Simulation summary

Crystal  Case  Theory  Remark  Result
amorphous InGaZnO4  Zn atom (bonded to 3 O and 1 H; to 4 O without the defect; 1.75 Å from the defect) at an O vacancy holding one H (charge -1; as H on metal; the missing O was bonded to 1 In and 3 Zn; nearest metals Zn at 1.7 Å, Zn at 1.9 Å, Zn at 2.6 Å, In at 3.1 Å and Ga at 3.3 Å)  DFT-r2SCAN  such values missed their lab check; a learned potential made the glass; metals trap two of the electrons, and in HSE06 such forms are almost never as stable as charge +1  quadrupole coupling C_Q of ⁶⁷Zn 23.8 MHz; field-gradient asymmetry η 0.33
amorphous In-Zn oxide (In:Zn = 1:3)  Zn atom (bonded to 5 O; 3.78 Å from the defect) at an O vacancy holding one H (charge -1; as H on metal; the missing O was bonded to 2 In and 2 Zn; nearest metals Zn at 1.8 Å, In at 2.0 Å, In at 2.3 Å, Zn at 2.4 Å and Zn at 3.3 Å)  DFT-r2SCAN  such values missed their lab check; a learned potential made the glass; it may ionize in a larger cell; metals trap two of the electrons, and in HSE06 such forms are almost never as stable as charge +1  quadrupole coupling C_Q of ⁶⁷Zn -19.7 MHz; field-gradient asymmetry η 0.55
a-InGaZnO (In:Ga:Zn = 5:1:3)  Zn atom (bonded to 4 O at 1.94 to 2.03 Å), quenched, defect-free, sample ID 3  r2SCAN with semicore states  such values missed their lab check; a learned potential made the glass  quadrupole coupling C_Q of ⁶⁷Zn 21.2 MHz
amorphous In-Ga-Zn oxide (In:Ga:Zn = 1:1:2)  Zn atom (bonded to 4 O; 3.59 Å from the defect) at an O vacancy holding one H (charge +1; as H on metal; the missing O was bonded to 1 In and 3 Zn; nearest metals Zn at 1.8 Å, In at 2.1 Å, Zn at 2.3 Å, Zn at 2.5 Å and Zn at 3.6 Å)  LAK on r2SCAN geometries  such values missed their lab check; a learned potential made the glass  quadrupole coupling C_Q of ⁶⁷Zn -16.6 MHz